Simulation summary

Formula; System; Functional; Remark; Result
pristine (10-10)-oriented slab of wurtzite-phase ZnO; "surface Zn atom (bonded to 3 O, and to N of the adsorbate; 0.1 Å above the adsorbate-free surface's top heavy atom; one of 2 alike) beside the adsorbed product of the step Zr(NMe2)4 → Zr(NMe2)3* + NMe2*, areal coverage of 0.75 per square nanometer"; HSE06 ΔSCF on r2SCAN+rVV10 geometries; "its lab check passed, but had no case like this; its calibration, in a metal, may not carry over; the product may have lower forms"; binding energy Eb of the zinc 2p3/2 level with respect to the vacuum level of the surface without adsorbates (calibrated to one measured line) 1026.13 eV
amorphous In-Ga-Zn-O (In:Ga:Zn = 2:1:1); "O atom (bonded to 1 In, 1 Ga and 2 Zn; 2.92 Å from the defect) at an O vacancy (charge 0; the missing O was bonded to 3 In and 1 Zn; nearest metals In at 1.8 Å, Zn at 2.1 Å, In at 2.3 Å, In at 2.3 Å and Ga at 3.3 Å)"; LAK on r2SCAN geometries; "such values missed their lab check; a learned potential made the glass; the sign means little, as η is near 1"; C_Q(¹⁷O) -2.51 MHz